Calculated properties

[AM05] ScTaO₄ (space group Cmmm, #65): hole mass (harmonic mean over directions) = 2.023 m_e
[PBEsol] Co3Pt2Al (space group P4/mmm): elastic constant C13 = 193.1 GPa, elastic constant C33 = 264.4 GPa, elastic constant C44 = 160.6 GPa, largest spin moment on one atom = 1.845 μB, Poisson's ratio (Hill average) = 0.293, longitudinal speed of sound in a polycrystal = 5.271 km/s
[HSE06] CaPd4In2 (space group I4/mcm): density of states within about 0.4 eV of the Fermi level = 0.350 states/eV per atom
[HSE06] RuRhAlSi (space group F4̄3m, #216), point defect v_Al⁰, 32-atom simulation cell, with respect to the elemental phases (remark: doubtful: it includes the strain energy of another functional's geometry): formation energy = 0.79 eV
[optPBE-vdW] Sc₄AsTe₃ (space group Cmmm, #65), point defect Ni_As, 1 of 4 replaced: substitution energy = 2.01 eV
[PBEsol] Pd2Te2SeS (space group P21), (100) surface, 12.2 Å film: mean distance to the nearest neighbour = 2.417 Å, distance between the film's outermost nuclei = 11.46 Å, shortest distance between two atoms = 2.269 Å
[r2SCAN] IrRh₃ (space group I4/mmm, #139), (100)-oriented surface, 3.8 Å thin film: mean distance to the nearest neighbour = 2.536 Å, distance between the film's outermost nuclei = 2.186 Å, shortest distance between two atoms = 2.512 Å
[MS0] Ba₂ScZrO₆ (space group Fm3̄m, #225), point defect Ti_Zr, 1 of 4 replaced (remark: doubtful): density of states within about 0.4 eV of the Fermi level = 0.655 states/eV per atom
[r2SCAN] CaPdAlSi₂ (space group I4̄m2, #119), (100)-oriented surface, 4.1 Å thin film: work function = 3.91 eV
[PBEsol] SmCoIn₅ (space group P4/mmm, #123), point defect v_In⁰ (12-fold site), simulation box of 28 atoms (remark: not the ground state): mean outward shift of the defect site's first shell of neighbours = -0.035 Å, largest shift of a host atom = 0.051 Å
[r2SCAN] RaIrPtSe₂O₄ (space group C2, #5): volume = 19.3 Å³ per atom
[r2SCAN] Co₅Sn₇ (space group I4mm, #107): density of states within about 0.4 eV of the Fermi level = 0.568 states/eV per atom
[WC] Au2AsPO8 (space group P-4) (remark: doubtful: it includes the strain energy of another functional's geometry): energy of mixing from AuAsO4 and AuPO4 in the I-4 structure = 6.289 meV/atom
[r2SCAN+D3(BJ)] TiGeO4 (space group C2/m), (100) surface, 4.7 Å film: ionization energy = 6.49 eV
[LDA] Ca₂Mg₃Zn (space group P6₃/mmc, #194), (101̄0)-oriented surface, 5.3 Å thin film (remark: doubtful: it includes the strain energy of another functional's geometry): surface energy = 0.76 J/m²
[HSEsol] SrMg2Zn2 (space group I4/mmm): calculated band gap = 0.00 eV
[PET-OMat-S (machine-learned potential)] Mn₂RuC₆N₆ (space group P3̄1m, #162), point defect N_C⁰, 30-atom simulation cell, with respect to the elemental phases: formation energy = 0.07 eV
[EAM (force field)] Ta₃W₅ (space group R32, #155): transverse speed of sound in a polycrystal = 2.344 km/s, elastic Debye temperature = 301.7 K
[r2SCAN+SOC] Ti₄RuAlN₂ (space group P6̄m2, #187): density of states within about 0.4 eV of the Fermi level = 0.521 states/eV per atom
[AM05] Li2Tl (space group Cmcm), In substituting for Tl, 1 in 12: density of states within about 0.4 eV of the Fermi level = 0.295 states/eV per atom
[r2SCAN] La₆GeSe₅ (space group C2/m, #12): volume = 29.0 Å³ per atom
[HSE06] TiRu4Ge3 (space group I4/mmm), (100) surface, 6.4 Å film: work function = 4.64 eV
[r2SCAN+rVV10] GaAl₄As₄Sb (space group I4̄m2, #119), (100)-oriented surface, 4.1 Å thin film: ionization energy = 5.27 eV
[LDA] MgZn₂S₂Se (space group Imm2, #44): mean electronic relative permittivity = 5.771, long-wavelength refractive index (mean over directions) = 2.402